Q: What does r2SCAN+rVV10 give for a surface Si atom (bonded to 2 Co, and to O and Cl of the adsorbate; 0.7 Å above the adsorbate-free surface's top heavy atom) beside reacted MoOCl4 (split into Cl2MoO (on Co and Si), Cl (on Si) and Cl (on Co and Si)) on adsorbate-free (111) surface of CoSi2 with Si/Co/Si as its top three atomic layers (coverage 0.91 × 10¹⁴ cm⁻²) (remark: other products may be lower)?
A: The shortest Si-Co bond distance is 2.24 Å, the maximum Si–Co bond length is 2.37 Å, the Si(surface)-O(adsorbate) bond distance is 1.69 Å and the Si(surface)-Cl(adsorbate) bond distance is 2.08 Å.